Simulation summary

When interstitial O in monoclinic HfO2 [P21/c] (net spin 1 μB at charge -1 and 0 μB at charge -2) is calculated with HSE06 (remark: one charge is never the lowest (negative U)), the ΔQ (-1/-2) is 4.33 amu^½ Å and the largest atom displacement on changing charge state, -1/-2 is 0.37 Å.